First-principles data

clean Cu(111) surface, reaction Ir(MeCp)(chd) → Ir(MeCp)* + chd* (Ir(MeCp)(chd) = (1,3-cyclohexadiene)(methylcyclopentadienyl)iridium), surface cell area 0.88 nm² by RPBE//r2SCAN+rVV10 (remark: r2SCAN+rVV10 missed its lab check on barriers) → activation energy Ea referenced to the adsorbed state 1.62 eV, energy of the transition state with respect to the separated reactants 2.10 eV
clean (100)-oriented TiN surface, reaction Ru(EtCp)2 → C14H17Ru* + H* (by C-H scission, on the surface's metal atoms; Ru(EtCp)2 = bis(ethylcyclopentadienyl)ruthenium) at a full inhibitor layer of diethyl sulfide (bound by Et2S → C2H5S* + C2H5*; 2.2 per nm²), less one molecule per cell,, A = 1.78 nm², P = 10 Pa by transition-state theory on optB88-vdW//r2SCAN+rVV10 (remark: not checked against measurements; no saddle was found; the inhibitors move aside, over an unknown barrier; the products lie above the transition state; with estimated vibrations) → log10 of the reactive sticking probability at 250 °C -3.8
a-SiO2 (4.1 OH/nm²), reaction O-H* + RuCpEt(CO)2 → O-Ru(C5H5)(CO)2* + C2H6 (RuCpEt(CO)2 = dicarbonyl(cyclopentadienyl)(ethyl)ruthenium) at a full inhibitor layer of bis(dimethylamino)dimethylsilane (bound by SiMe2(NMe2)2 + H* → SiC4H12N* + C2H7N; 2.1 per nm²), A = 1.45 nm², P = 10 Pa by transition-state theory on optB88-vdW//r2SCAN+rVV10 (remark: not checked against measurements; a structure isn't fully relaxed; from a constrained structure, not a true saddle; one patch of a glass that a learned potential made; the final products' energy is unknown; the slab has a lower form; with estimated vibrations) → log10(net TOF / s⁻¹) at 150 °C, without competing reactions -31.4, log10(net TOF / s⁻¹) at 250 °C, without competing reactions -25.6, log10(net TOF / s⁻¹) at 350 °C, without competing reactions -21.7
clean Ru(0001) surface, reaction Ru(tmm)(CO)3 → Ru(tmm)(CO)2* + CO* (Ru(tmm)(CO)3 = tricarbonyl(trimethylenemethane)ruthenium) at a full inhibitor layer of diethyl disulfide (bound by Et2S2 → 2 C2H5S*; 2.5 per nm²), less one molecule per cell,, A = 1.57 nm², P = 10 Pa by transition-state theory on optB88-vdW//r2SCAN+rVV10 (remark: not checked against measurements; from a constrained structure, not a true saddle; the inhibitors move aside, over an unknown barrier; with estimated vibrations) → base-10 logarithm of the reverse rate coefficient in s⁻¹ at 250 °C 8.6, log10 of the reactive sticking probability at 250 °C 0.0
hydroxylated monoclinic HfO2(-111), with 2.3 terminal OH and 2.3 bridging OH per nm², reaction Hf(NMe2)4 → Hf(NMe2)3* + NMe2* (Hf(NMe2)4 = tetrakis(dimethylamido)hafnium) at a full inhibitor layer of aniline (bound by aniline + OH* → C6H6N* + H2O; 4.6 per nm²), 1.31 nm² cell, gas at 10 Pa by transition-state theory on r2SCAN+rVV10 (remark: not checked against measurements; from a constrained structure, not a true saddle; the final products' energy is unknown; the inhibitors move aside, over an unknown barrier; with estimated vibrations) → log10(net TOF / s⁻¹) at 150 °C, without competing reactions -145.9, log10(net TOF / s⁻¹) at 250 °C, without competing reactions -119.7, log10(net TOF / s⁻¹) at 350 °C, without competing reactions -101.9
clean Mo(110) surface, reaction C5H14NSi* → CH2* + C4H12NSi* at a full inhibitor layer of (dimethylamino)trimethylsilane (bound by SiMe3(NMe2) → SiC5H14N* + ½ H2; 2.0 per nm²), surface cell area 1.54 nm² by r2SCAN+rVV10 (remark: this method missed its lab check on layers' densities and losses; the products may lie far above their lowest places) → ΔE_rxn (adsorbed products) -0.34 eV
amorphous MoO3 with 4.1 OH per nm² (a model of molybdenum's native oxide), tetrakis(dimethylamido)hafnium adsorbed on a full inhibitor layer of butylphosphonic acid (bound by BuPO3H2 + OH* → PC4H10O3* + H2O; 3.4 per nm²), less one molecule per cell,, 1.46 nm² cell, gas at 10 Pa by transition-state theory on rev-vdW-DF2//r2SCAN+rVV10 (remark: not checked against measurements; its electronic state is in doubt; may be too low, as electrons probably enter the slab's coarsely sampled conduction band; one patch of a glass that a learned potential made; the reference layer relaxed to a lower form; with estimated vibrations) → log₁₀ of the equilibrium fractional surface coverage of the undissociated molecule at 250 °C, reactions excluded -2.3
(0001) surface of β-Si3N4 with 6.0 OH and 6.0 NH groups per square nanometre, reaction Mo(PhEt)2 → Mo(PhEt)* + PhEt (Mo(PhEt)2 = bis(ethylbenzene)molybdenum), A = 1.50 nm², P = 10 Pa by transition-state theory on optB88-vdW//r2SCAN+rVV10 (remark: r2SCAN+rVV10 missed its lab check on sticking probabilities; a higher saddle may lie on the way; a lower path may exist; an upper limit; the final products' energy is unknown; the product isn't quite the equation's; the slab has a lower form; with estimated vibrations) → log10(net TOF / s⁻¹) at 150 °C, without competing reactions -15.7, log10(net TOF / s⁻¹) at 250 °C, without competing reactions -13.0, log10(net TOF / s⁻¹) at 350 °C, without competing reactions -11.1, log10(net TOF / s⁻¹) at 450 °C, without competing reactions -9.8
0.50 ML O/W(110) in the (2×1) phase (3-fold hollow sites), reaction [C4H9S]* + MoCl5 → Cl* + [C4H9S]MoCl4* at a full inhibitor layer of butanethiol (bound by BuSH → C4H9S* + ½ H2; 5.3 per nm²), less one molecule per cell,, surface cell area 1.70 nm² by rev-vdW-DF2//r2SCAN+rVV10 (remark: not checked against measurements; the reference layer relaxed to a lower form) → energy change of reaction from isolated reactants to adsorbed products -1.07 eV, overall energy change of reaction from isolated reactants to isolated products 0.31 eV
amorphous Ta2O5 with 4.7 OH per nm², carrying the product of O-H* + Ru(acac)2(CO)2 → O-Ru(acac)(CO)2* + Hacac, reaction Ru(acac)(CO)2* + H2 → RuH(CO)2* + Hacac, surface cell area 1.27 nm² by rev-vdW-DF2//r2SCAN+rVV10 (remark: not checked against measurements; a lower path may exist; one patch of a glass that a learned potential made; the precursor's own reaction is doubtful; the reference surface relaxed to a lower form; the slab has a lower form) → activation energy Ea referenced to the adsorbed state 1.71 eV, energy of the transition state with respect to the separated reactants 1.63 eV
bare cubic TaN(100), distorted, MoCl5 adsorbed on a full inhibitor layer of 3-hexyne (bound by hexyne → C6H9* + ½ H2; 3.2 per nm²), 1.54 nm² cell, gas at 10 Pa by transition-state theory on r2SCAN+rVV10 (remark: not checked against measurements; each molecule is taken to wait as the bound ion; the adsorbed precursor is ionized, so this holds only at about one per cell; the ideal slab's distortion is peculiar to this cell; with estimated vibrations) → log₁₀ of the equilibrium fractional surface coverage of the undissociated molecule at 400 °C, reactions excluded -0.5
wurtzite-type CoO(0001) surface with a bridging OH coverage of 5.7 nm⁻² (model of the native oxide of Co), reaction O-H* + MoO2Cl2 → O-MoO2Cl* + HCl at a full inhibitor layer of 3-hexyne (bound by hexyne + H* → C6H11*; 2.8 per nm²), A = 1.40 nm², P = 10 Pa by transition-state theory on HSE06-D3(BJ)//r2SCAN+rVV10 (remark: not checked against measurements; a higher saddle may lie on the way; an unconfirmed saddle; the separated products may be too high; with estimated vibrations) → log10(net TOF / s⁻¹) at 250 °C, without competing reactions -7.8, log10(net TOF / s⁻¹) at 400 °C, without competing reactions -6.2, log10(net TOF / s⁻¹) at 550 °C, without competing reactions -5.2
bare Co(0001), trichloro(cyclopentadienyl)hafnium adsorbed, 0.84 nm² cell, gas at 10 Pa by transition-state theory on r2SCAN+rVV10 → log₁₀ of the equilibrium fractional surface coverage of the undissociated molecule at 250 °C, reactions excluded 0.0
a-Al2O3 (7.2 OH/nm²), reaction [C7H5O2]* + MoCl5 → Cl* + [C7H5O2]MoCl4* at a full inhibitor layer of benzoic acid (bound by PhCOOH + OH* → C7H5O2* + H2O; 4.5 per nm²), less one molecule per cell,, A = 1.11 nm², P = 10 Pa by transition-state theory on HSE06-D3(BJ)//r2SCAN+rVV10 (remark: not checked against measurements; from a constrained structure, not a true saddle; one patch of a glass that a learned potential made; the slab has a lower form; with estimated vibrations) → log10 k_fwd (k_fwd in s⁻¹, adsorbed reactant) at 400 °C -5.8
clean Rh(111) surface, full inhibitor layer of aniline (bound by aniline → C6H6N* + ½ H2), lateral cell area 0.99 nm², 3.0 molecules per square nanometre by rev-vdW-DF2//r2SCAN+rVV10 (remark: r2SCAN+rVV10 missed its lab check on layers' densities and losses; its electronic state is in doubt) → average energy change of the reaction per molecule -1.25 eV
clean Ir(111) surface, reaction MoCl5 → MoCl4* + Cl* at a full inhibitor layer of aniline (bound by aniline → aniline*; 1.3 per nm²), A = 1.59 nm², P = 10 Pa by transition-state theory on rev-vdW-DF2//r2SCAN+rVV10 (remark: not checked against measurements; with estimated vibrations) → log10(net TOF / s⁻¹) at 250 °C, without competing reactions 4.1, log10(net TOF / s⁻¹) at 400 °C, without competing reactions 4.1, log10(net TOF / s⁻¹) at 550 °C, without competing reactions 4.0
amorphous RuO2 film on Ru(0001) bearing 3.8 OH/nm² (model of the native oxide on Ru), reaction hexyne → C6H10* (in which its C bonds to the surface's O; hexyne = 3-hexyne), surface cell area 1.57 nm² by rev-vdW-DF2//r2SCAN+rVV10 (remark: not checked against measurements; its electronic state is in doubt; one patch of a glass that a learned potential made) → reaction energy to the adsorbed products relative to the separated reactants (annealed surface) -3.10 eV
amorphous WO3 with 4.1 OH per nm² (a model of tungsten's native oxide), carrying the product of O-H* + Ru(acac)3 → O-Ru(acac)2* + Hacac, H2 adsorbed, A = 1.46 nm², P = 10 Pa by transition-state theory on r2SCAN+rVV10 (remark: not checked against measurements; one patch of a glass that a learned potential made; the precursor's own reaction is doubtful) → log₁₀ of the equilibrium fractional surface coverage of the undissociated molecule at 250 °C, reactions excluded -8.0
unpassivated (010)-oriented NiSi (Pnma axes, with b the smallest lattice constant), surface cell area 2.26 nm² by r2SCAN+rVV10 (remark: the slab has a lower form) → electronic work function (eWF) 4.79 eV
wurtzite ZnO(0001) surface hydroxylated with 5.6 OH/nm² at bridging sites, reaction Hf(NMe2)4 → Hf(NMe2)3* + NMe2* (Hf(NMe2)4 = tetrakis(dimethylamido)hafnium) at a full inhibitor layer of aniline (bound by aniline + OH* → C6H6N* + H2O; 4.9 per nm²), less one molecule per cell,, A = 1.44 nm², P = 10 Pa by transition-state theory on r2SCAN+rVV10 (remark: not checked against measurements; from a constrained structure, not a true saddle; the final products' energy is unknown; the polar slab has an unscreened field; with estimated vibrations) → log10(net TOF / s⁻¹) at 150 °C, without competing reactions -45.6, log10(net TOF / s⁻¹) at 250 °C, without competing reactions -38.4, log10(net TOF / s⁻¹) at 350 °C, without competing reactions -33.4
hydroxylated m-ZrO2(-111) with 4.5 × 10¹⁴ bridging OH/cm², reaction O-H* + Ru(C6H6)(chd) → O-Ru(chd)(C6H6·H)* (Ru(C6H6)(chd) = (benzene)(1,3-cyclohexadiene)ruthenium), A = 1.33 nm², P = 10 Pa by transition-state theory on r2SCAN+rVV10 (remark: this method missed its lab check on sticking probabilities; a higher saddle may lie on the way; a lower path may exist; with estimated vibrations) → log10 A (s⁻¹), reaction from the adsorbed state, 250 °C 12.1, log10 k_fwd (k_fwd in s⁻¹, adsorbed reactant) at 250 °C -9.3
Si0.5Ge0.5(100) surface with each dimer's Si bearing OH and its Ge bearing H, on alternate sides of the dimer row, tricarbonyl(trimethylenemethane)ruthenium adsorbed, A = 1.22 nm², P = 10 Pa by transition-state theory on rev-vdW-DF2//r2SCAN+rVV10 (remark: not checked against measurements; one random arrangement of the alloy) → log₁₀ of the equilibrium fractional surface coverage of the undissociated molecule at 250 °C, reactions excluded -9.1